Relaxed structures from a DFT study of Zn on Ga's site at the As core of the Lomer edge dislocation in GaAs (F-43m)

They can include metastable forms and reference structures, such as a clean host or a free molecule. Learned potentials proposed many of the starting structures, and made any amorphous part.

The defect in the dipole's cell (As280Ga279Zn, charge +1), relaxed in r2SCAN:
560
Lattice="19.9079 -20.1493 -2.0116 19.9108 20.1493 1.9971 0 0 16.0337" pbc="T T T"
Ga 19.946 -18.003 -0.014
As 22.044 -16.567 -0.014
As 18.075 -16.502 -0.01
Ga 20.453 -12.251 -0.013
Ga 24.443 -12.289 -0.014
Ga 16.555 -12.142 -0.012
Ga 12.636 -11.977 -0.009
As 26.519 -10.89 -0.012
As 18.541 -10.754 -0.012
As 22.465 -10.815 -0.013
As 10.617 -10.668 -0.005
As 14.644 -10.674 -0.011
Ga 8.621 -6.672 0
Ga 12.606 -6.673 -0.009
Ga 16.516 -6.563 -0.011
Ga 20.389 -6.478 -0.011
Ga 24.4 -6.467 -0.011
Ga 28.491 -6.373 -0.012
Ga 32.581 -6.378 -0.012
As 10.616 -5.366 -0.004
As 6.714 -5.225 -0.001
As 14.517 -5.225 -0.007
As 18.373 -5.037 -0.009
As 22.335 -5.027 -0.01
As 26.374 -4.973 -0.011
As 34.682 -4.973 -0.013
As 30.537 -4.851 -0.012
Ga 9.396 -1.245 -0.006
Ga 11.83 -1.247 -0.002
Ga 5.545 -0.826 -0.003
Ga 15.683 -0.826 -0.006
Ga 1.53 -0.741 -0.002
Ga 19.703 -0.744 -0.007
Ga 23.744 -0.696 -0.008
Zn 33.239 -0.655 -0.013
Ga 37.291 -0.673 -0.015
Ga 27.853 -0.61 -0.011
Ga 32.254 2.668 1.943
As 19.539 -19.403 1.99
Ga 18.297 -15.095 1.991
Ga 22.263 -15.146 1.99
As 20.334 -13.672 1.992
As 24.352 -13.744 1.99
As 16.476 -13.517 1.993
Ga 18.548 -9.362 1.992
Ga 22.472 -9.37 1.991
Ga 26.513 -9.397 1.991
Ga 10.616 -9.327 1.999
Ga 14.64 -9.329 1.993
As 8.604 -8.014 2.004
As 12.63 -8.014 1.996
As 16.592 -7.931 1.994
As 20.486 -7.901 1.993
As 24.477 -7.93 1.992
As 28.519 -7.879 1.991
Ga 10.611 -4.035 1.999
Ga 6.831 -3.864 2.004
Ga 14.394 -3.865 1.995
Ga 18.176 -3.627 1.995
Ga 22.15 -3.596 1.995
Ga 26.252 -3.512 1.992
Ga 34.784 -3.519 2.003
Ga 30.593 -3.362 2.007
As 8.785 -2.521 1.996
As 12.442 -2.522 2.005
As 5.106 -2.217 2
As 16.122 -2.216 1.999
As 20.062 -2.147 1.997
As 24.075 -2.116 1.995
As 36.965 -2.116 1.982
As 28.253 -2.024 1.99
As 32.814 -2.024 1.982
Ga 8.187 1.903 1.997
Ga 13.041 1.901 2.003
Ga 4.054 2.094 1.999
Ga 17.178 2.092 2.001
Ga 21.196 2.144 1.999
Ga 25.137 2.204 1.994
Ga 35.932 2.204 1.958
Ga 28.794 2.694 1.992
As 10.617 3.097 2
As 6.243 3.458 1.996
As 14.99 3.454 2.004
As 19.099 3.577 2.003
As 23.073 3.637 2
As 26.769 3.943 1.998
As 34.279 3.929 1.987
As 30.533 4.285 1.996
Ga 8.606 7.713 1.999
Ga 12.632 7.713 2.001
Ga 16.702 7.857 2.002
Ga 20.693 7.894 2.002
Ga 24.588 8.01 2
Ga 28.508 8.175 1.996
As 10.619 9.236 2
As 14.627 9.257 2.001
As 18.681 9.328 2.002
As 22.601 9.395 2.001
As 26.501 9.477 1.999
Ga 24.624 13.586 2
Ga 16.744 13.682 2
Ga 20.751 13.672 2
As 18.806 15.122 1.998
As 22.768 15.111 1.997
Ga 19.941 -18.007 3.994
As 22.04 -16.57 3.993
As 18.066 -16.511 3.994
Ga 20.452 -12.252 3.996
Ga 24.442 -12.29 3.994
Ga 16.554 -12.142 3.996
Ga 12.637 -11.975 4.001
As 26.518 -10.89 3.995
As 18.54 -10.754 3.996
As 22.464 -10.815 3.995
As 10.618 -10.668 4.004
As 14.644 -10.672 3.998
Ga 8.622 -6.672 4.008
Ga 12.606 -6.673 3.999
Ga 16.516 -6.563 3.997
Ga 20.388 -6.479 3.997
Ga 24.398 -6.468 3.996
Ga 28.481 -6.385 3.999
Ga 32.58 -6.389 4.001
As 10.616 -5.366 4.004
As 6.714 -5.225 4.007
As 14.516 -5.225 4.001
As 18.373 -5.037 3.999
As 22.334 -5.027 3.998
As 26.372 -4.974 3.995
As 34.689 -4.99 4
As 30.526 -4.871 3.999
Ga 9.395 -1.245 4.002
Ga 11.829 -1.247 4.006
Ga 5.542 -0.826 4.005
Ga 15.684 -0.826 4.002
Ga 1.523 -0.743 4.004
Ga 19.704 -0.744 4.001
Ga 23.745 -0.699 3.998
Ga 33.204 -0.651 3.981
Ga 37.296 -0.699 3.983
Ga 27.841 -0.623 3.989
As 7.742 0.518 4
As 13.486 0.516 4.008
As 3.666 0.691 4.002
As 17.563 0.689 4.005
As 21.597 0.745 4.003
As 25.635 0.82 4
As 35.41 0.823 3.977
As 31.778 1.349 3.98
As 29.291 1.351 3.993
Ga 10.617 4.628 4.004
Ga 6.409 4.904 4.001
Ga 14.825 4.901 4.007
Ga 18.88 5.001 4.006
Ga 22.85 5.05 4.004
Ga 26.679 5.311 4.001
Ga 34.373 5.3 3.986
Ga 30.529 5.581 3.996
As 8.585 6.205 4.003
As 12.65 6.204 4.005
As 16.791 6.4 4.007
As 20.812 6.47 4.007
As 24.664 6.636 4.005
As 28.518 6.844 4
As 32.539 6.844 3.995
Ga 10.621 10.743 4.005
Ga 14.636 10.75 4.005
Ga 18.673 10.776 4.005
Ga 22.594 10.788 4.005
Ga 26.502 10.821 4.004
As 16.67 12.215 4.003
As 20.656 12.247 4.003
As 24.551 12.218 4.003
As 12.63 12.267 4.004
Ga 22.962 16.523 4.001
Ga 18.983 16.559 4
As 21.077 18.002 3.997
As 19.541 -19.403 6.002
Ga 18.291 -15.101 6
Ga 22.26 -15.147 5.998
As 20.33 -13.676 5.998
As 24.35 -13.746 5.997
As 16.477 -13.516 6.002
Ga 18.547 -9.362 6
Ga 22.472 -9.37 5.999
Ga 26.51 -9.401 6.001
Ga 10.616 -9.327 6.008
Ga 14.641 -9.328 6.001
As 8.604 -8.013 6.012
As 12.63 -8.013 6.004
As 16.592 -7.93 6.002
As 20.485 -7.901 6.001
As 24.477 -7.93 6
As 28.516 -7.885 6.001
Ga 10.611 -4.035 6.008
Ga 6.831 -3.864 6.013
Ga 14.394 -3.864 6.004
Ga 18.175 -3.627 6.003
Ga 22.148 -3.597 6.003
Ga 26.24 -3.521 6.001
Ga 34.817 -3.528 5.999
Ga 30.539 -3.374 6
As 8.785 -2.521 6.004
As 12.442 -2.522 6.013
As 5.106 -2.217 6.009
As 16.122 -2.216 6.007
As 20.061 -2.148 6.006
As 24.073 -2.116 6.004
As 36.976 -2.116 5.995
As 28.238 -2.023 6
As 32.821 -2.026 6.006
Ga 8.184 1.902 6.005
Ga 13.042 1.901 6.011
Ga 4.05 2.093 6.007
Ga 17.178 2.091 6.009
Ga 21.198 2.143 6.007
Ga 25.139 2.203 6.004
Ga 35.914 2.197 5.984
Ga 28.798 2.683 5.998
Ga 32.261 2.677 5.989
As 10.616 3.096 6.008
As 6.24 3.457 6.004
As 14.991 3.453 6.012
As 19.1 3.576 6.011
As 23.075 3.636 6.009
As 26.775 3.937 6.004
As 34.281 3.936 5.996
As 30.531 4.282 6
Ga 8.605 7.712 6.007
Ga 12.632 7.711 6.009
Ga 16.702 7.856 6.011
Ga 20.693 7.893 6.01
Ga 24.588 8.011 6.009
Ga 28.509 8.175 6.004
As 10.618 9.234 6.008
As 14.628 9.255 6.009
As 18.681 9.327 6.01
As 22.601 9.395 6.009
As 26.501 9.477 6.008
Ga 24.625 13.587 6.008
Ga 16.752 13.671 6.012
Ga 20.753 13.672 6.007
As 18.808 15.121 6.004
As 22.768 15.111 6.005
Ga 19.941 -18.007 8.009
As 22.04 -16.569 8.003
As 18.066 -16.511 8.006
Ga 20.452 -12.252 8.002
Ga 24.44 -12.291 8.002
Ga 16.554 -12.143 8.007
Ga 12.637 -11.975 8.01
As 26.516 -10.893 8.004
As 18.54 -10.754 8.005
As 22.463 -10.816 8.002
As 10.618 -10.668 8.012
As 14.644 -10.672 8.006
Ga 8.622 -6.672 8.017
Ga 12.606 -6.673 8.008
Ga 16.516 -6.563 8.006
Ga 20.388 -6.479 8.006
Ga 24.396 -6.47 8.005
Ga 28.478 -6.387 8.005
Ga 32.58 -6.389 8.005
As 10.616 -5.366 8.013
As 6.714 -5.225 8.016
As 14.516 -5.225 8.009
As 18.372 -5.037 8.008
As 22.333 -5.027 8.007
As 26.369 -4.976 8.006
As 34.687 -4.983 8.004
As 30.527 -4.865 8.005
Ga 9.395 -1.245 8.011
Ga 11.829 -1.247 8.014
Ga 5.541 -0.826 8.014
Ga 15.684 -0.826 8.011
Ga 1.524 -0.744 8.015
Ga 19.704 -0.744 8.01
Ga 23.744 -0.7 8.009
Ga 37.305 -0.702 8.002
Ga 27.838 -0.625 8.007
Ga 33.221 -0.628 8.004
As 7.742 0.518 8.008
As 13.486 0.516 8.017
As 3.666 0.691 8.011
As 17.563 0.689 8.014
As 21.597 0.745 8.012
As 25.635 0.819 8.01
As 35.418 0.822 8
As 29.286 1.351 8.006
As 31.773 1.35 8.004
Ga 10.617 4.626 8.012
Ga 6.407 4.902 8.009
Ga 14.825 4.9 8.015
Ga 18.881 5 8.014
Ga 22.852 5.049 8.013
Ga 26.682 5.307 8.008
Ga 34.375 5.303 8.002
Ga 30.531 5.577 8.006
As 8.584 6.204 8.011
As 12.65 6.202 8.013
As 16.792 6.398 8.015
As 20.813 6.469 8.014
As 24.667 6.634 8.012
As 28.52 6.842 8.008
As 32.539 6.843 8.003
Ga 10.619 10.738 8.014
Ga 14.637 10.745 8.014
Ga 18.676 10.772 8.015
Ga 22.594 10.789 8.013
Ga 26.502 10.822 8.012
As 16.672 12.209 8.014
As 20.656 12.247 8.012
As 24.551 12.218 8.012
As 12.63 12.26 8.014
Ga 22.963 16.523 8.01
Ga 18.992 16.552 8.008
As 21.078 18.002 8.006
As 19.539 -19.403 10.013
Ga 18.297 -15.095 10.009
Ga 22.262 -15.146 10.008
As 20.334 -13.672 10.006
As 24.352 -13.745 10.006
As 16.476 -13.517 10.011
Ga 18.548 -9.362 10.009
Ga 22.471 -9.37 10.008
Ga 26.51 -9.401 10.008
Ga 10.616 -9.327 10.016
Ga 14.64 -9.33 10.01
As 8.604 -8.014 10.02
As 12.63 -8.014 10.013
As 16.592 -7.931 10.01
As 20.485 -7.901 10.01
As 24.476 -7.931 10.01
As 28.515 -7.886 10.008
Ga 10.611 -4.035 10.017
Ga 6.832 -3.864 10.021
Ga 14.394 -3.865 10.012
Ga 18.175 -3.627 10.012
Ga 22.148 -3.597 10.012
Ga 26.241 -3.521 10.012
Ga 34.816 -3.528 10.01
Ga 30.539 -3.374 10.01
As 8.785 -2.521 10.013
As 12.442 -2.522 10.021
As 5.106 -2.217 10.018
As 16.122 -2.216 10.016
As 20.061 -2.147 10.014
As 24.073 -2.116 10.014
As 36.976 -2.116 10.009
As 28.238 -2.023 10.014
As 32.821 -2.026 10.003
Ga 8.184 1.902 10.014
Ga 13.042 1.901 10.02
Ga 4.05 2.093 10.016
Ga 17.179 2.091 10.018
Ga 21.198 2.143 10.016
Ga 25.139 2.203 10.016
Ga 35.914 2.197 10.016
Ga 28.798 2.683 10.015
Ga 32.261 2.676 10.02
As 10.616 3.096 10.017
As 6.24 3.457 10.013
As 14.991 3.453 10.021
As 19.1 3.576 10.02
As 23.075 3.636 10.018
As 26.774 3.937 10.013
As 34.281 3.936 10.008
As 30.531 4.282 10.011
Ga 8.604 7.71 10.016
Ga 12.632 7.709 10.017
Ga 16.703 7.854 10.019
Ga 20.695 7.891 10.019
Ga 24.588 8.011 10.015
Ga 28.509 8.175 10.011
As 10.618 9.231 10.017
As 14.628 9.252 10.017
As 18.683 9.324 10.019
As 22.602 9.395 10.017
As 26.501 9.477 10.015
Ga 24.625 13.587 10.017
Ga 16.752 13.673 10.017
Ga 20.753 13.67 10.016
As 18.809 15.121 10.015
As 22.768 15.111 10.014
Ga 19.945 -18.002 12.017
As 22.044 -16.568 12.011
As 18.074 -16.501 12.01
Ga 20.453 -12.251 12.011
Ga 24.443 -12.289 12.011
Ga 16.555 -12.142 12.015
Ga 12.636 -11.977 12.02
As 26.518 -10.89 12.013
As 18.541 -10.754 12.013
As 22.465 -10.815 12.011
As 10.618 -10.668 12.02
As 14.644 -10.674 12.015
Ga 8.622 -6.673 12.025
Ga 12.606 -6.673 12.016
Ga 16.516 -6.564 12.014
Ga 20.388 -6.479 12.014
Ga 24.397 -6.468 12.014
Ga 28.48 -6.386 12.011
Ga 32.58 -6.388 12.009
As 10.616 -5.366 12.021
As 6.714 -5.225 12.024
As 14.516 -5.225 12.018
As 18.373 -5.037 12.016
As 22.334 -5.027 12.016
As 26.371 -4.974 12.016
As 34.69 -4.99 12.009
As 30.526 -4.871 12.011
Ga 9.395 -1.245 12.019
Ga 11.829 -1.247 12.023
Ga 5.542 -0.826 12.023
Ga 15.684 -0.826 12.02
Ga 1.523 -0.743 12.025
Ga 19.704 -0.744 12.019
Ga 23.745 -0.698 12.019
Ga 37.297 -0.699 12.019
Ga 27.842 -0.623 12.025
Ga 33.204 -0.65 12.028
As 7.742 0.518 12.017
As 13.486 0.516 12.026
As 3.666 0.691 12.02
As 17.563 0.69 12.022
As 21.597 0.745 12.021
As 25.636 0.82 12.02
As 35.411 0.823 12.024
As 31.777 1.349 12.029
As 29.29 1.352 12.019
Ga 10.617 4.627 12.021
Ga 6.408 4.903 12.018
Ga 14.825 4.9 12.024
Ga 18.88 5 12.023
Ga 22.851 5.05 12.022
Ga 26.679 5.311 12.016
Ga 34.372 5.3 12.018
Ga 30.53 5.581 12.014
As 8.585 6.204 12.02
As 12.65 6.203 12.022
As 16.792 6.399 12.025
As 20.812 6.47 12.024
As 24.664 6.636 12.019
As 28.518 6.844 12.015
As 32.539 6.844 12.01
Ga 10.619 10.738 12.02
Ga 14.637 10.745 12.02
Ga 18.676 10.772 12.021
Ga 22.595 10.788 12.022
Ga 26.503 10.821 12.02
As 16.673 12.208 12.019
As 20.657 12.246 12.021
As 24.551 12.218 12.02
As 12.63 12.26 12.019
Ga 22.963 16.523 12.019
Ga 18.992 16.552 12.02
As 21.078 18.002 12.017
As 19.55 -19.403 14.018
Ga 18.299 -15.094 14.017
Ga 22.264 -15.145 14.016
As 20.335 -13.671 14.015
As 24.353 -13.744 14.015
As 16.478 -13.516 14.019
Ga 18.548 -9.362 14.017
Ga 22.472 -9.369 14.016
Ga 26.513 -9.397 14.018
Ga 10.616 -9.328 14.025
Ga 14.641 -9.33 14.018
As 8.604 -8.014 14.029
As 12.63 -8.014 14.021
As 16.592 -7.931 14.019
As 20.486 -7.901 14.018
As 24.477 -7.93 14.018
As 28.519 -7.879 14.019
Ga 10.611 -4.036 14.025
Ga 6.831 -3.864 14.03
Ga 14.394 -3.865 14.02
Ga 18.176 -3.627 14.02
Ga 22.151 -3.596 14.02
Ga 26.252 -3.512 14.021
Ga 34.784 -3.52 14.005
Ga 30.596 -3.362 14.003
As 8.785 -2.521 14.021
As 12.442 -2.522 14.03
As 5.106 -2.217 14.026
As 16.122 -2.216 14.024
As 20.062 -2.148 14.023
As 24.075 -2.116 14.022
As 36.965 -2.116 14.021
As 28.253 -2.025 14.022
As 32.815 -2.024 14.027
Ga 8.186 1.902 14.022
Ga 13.041 1.901 14.028
Ga 4.054 2.094 14.024
Ga 17.178 2.092 14.026
Ga 21.196 2.144 14.025
Ga 25.137 2.205 14.026
Ga 35.932 2.204 14.043
Ga 28.795 2.694 14.021
As 10.617 3.096 14.025
As 6.243 3.458 14.021
As 14.99 3.453 14.03
As 19.099 3.577 14.028
As 23.073 3.637 14.026
As 26.77 3.942 14.019
As 34.279 3.929 14.016
As 30.533 4.286 14.015
Ga 8.605 7.712 14.024
Ga 12.632 7.711 14.026
Ga 16.702 7.856 14.028
Ga 20.693 7.893 14.027
Ga 24.588 8.01 14.025
Ga 28.509 8.175 14.02
As 10.618 9.234 14.026
As 14.628 9.255 14.026
As 18.681 9.327 14.028
As 22.601 9.395 14.026
As 26.501 9.476 14.023
Ga 24.625 13.586 14.025
Ga 16.753 13.671 14.021
Ga 20.753 13.671 14.025
As 18.808 15.121 14.025
As 22.769 15.11 14.023
Ga 32.253 2.669 14.066
As 7.745 0.519 16.025
As 13.486 0.516 16.034
As 3.672 0.692 16.028
As 17.562 0.69 16.031
As 21.595 0.745 16.028
As 25.634 0.818 16.027
As 35.408 0.834 16.017
As 31.764 1.29 16.021
As 29.289 1.37 16.023
Ga 10.618 4.628 16.029
Ga 6.409 4.904 16.027
Ga 14.825 4.901 16.032
Ga 18.879 5.001 16.032
Ga 22.85 5.051 16.03
Ga 26.68 5.31 16.025
Ga 34.376 5.299 16.018
Ga 30.526 5.577 16.023
As 8.586 6.205 16.029
As 12.65 6.204 16.031
As 16.791 6.4 16.033
As 20.811 6.471 16.032
As 24.664 6.636 16.029
As 28.518 6.845 16.025
As 32.538 6.84 16.02
Ga 10.621 10.743 16.029
Ga 14.636 10.75 16.03
Ga 18.673 10.776 16.031
Ga 22.594 10.788 16.03
Ga 26.502 10.821 16.028
As 16.67 12.215 16.03
As 20.656 12.247 16.029
As 24.551 12.218 16.028
As 12.63 12.267 16.03
Ga 22.962 16.523 16.027
Ga 18.983 16.558 16.029
As 21.077 18.001 16.026
